amorphous InGaZnO₄ with a low mass density of 5.53 g cm⁻³, O atom (bonded to 3 Ga; 3.63 Å from the defect) at interstitial H (charge +1; as a hydroxyl; nearest metals Ga at 2.4 Å, Ga at 2.6 Å, Zn at 2.6 Å, Zn at 2.9 Å and Ga at 3.0 Å)
functional: r2SCAN
remark: such values missed their lab check; a learned potential made the glass
C_Q(¹⁷O): 5.26 MHz
asymmetry parameter of the nuclear quadrupole interaction: 0.30